1. MgK₂Cl₂I₂ in I4/mmm, no. 139, pressure: 1.5 GPa: HSE06 hybrid DFT unit-cell parameter a 4.954 Å, lattice parameter c 17.34 Å, density 3.333 g/cm3, mean nearest-neighbour distance 2.849 Å, minimum distance from I to its nearest neighbors 2.896 Å, longest I bond length in the first coordination shell 2.896 Å
2. In₂LaKCl₆ in R3, no. 146: GGA-PBEsol (remark: without LO-TO splitting) top zone-centre optical mode 243 cm⁻¹
3. Ti₂SrEuO₆ in I4̄2m, no. 121: PET-OMat-S (machine-learned potential) cell volume per atom 12.2 Å^3/atom
4. BiGaSe₄ in Cmmm, no. 65: r2SCAN meta-GGA ΔEf -0.05 eV atom⁻¹
5. Zr₂La₂SiO₉ in C2/m, no. 12: GW (G0W0@r²SCAN) computed lowest direct band-gap energy E_dir 5.989 eV
6. CoSnO3 in R-3, -1% uniaxial strain along [0001]: HSE06 hybrid DFT magnetic moment 0.60 μ_B/atom
7. Sn₄AlCu₃Ca₂ in P4̄m2, no. 115: GGA-PBEsol electronic DOS in a window of about ±0.2 eV centered on the Fermi energy 0.251 states/eV per atom
8. FePt2 in I41/amd: GGA-PBEsol (remark: not the ground state) electronic DOS in a window of about ±0.4 eV centered on the Fermi energy 1.060 states/eV per atom, maximum atom-resolved spin moment 3.036 μB